Simulation summary

2H-cuprous aluminate in P6_3/mmc, #194 by DFT (r2SCAN) → net moment 0.00 μB/atom
RbBiO2 in C2/c by DFT (r2SCAN) → energy of formation -1.46 eV/atom
rubidium magnesium chloride in P6_3/mmc, #194 by r2SCAN+rVV10 → net moment 0.00 μB/atom
Bi2Zn5Si4F36 in P-3, #147, (0001) surface plane by r2SCAN+rVV10 → semilocal ionisation energy 10.78 eV, semilocal electron affinity 7.35 eV